formula	system	theory	In–P(leaving group) distance [Å]	magnitude of the imaginary frequency ν‡ [cm⁻¹]
first transition state for oxidising the In-P bond of the cluster In(OH)2(H2O)-PH2 (modelling InP) with H2O2 in water	2 further explicit waters, etchant at 1 mol/L, multistep oxidation; at this point: P-O forms, O-O breaks and H transfer	B3LYP-D4/C-PCM	2.536	512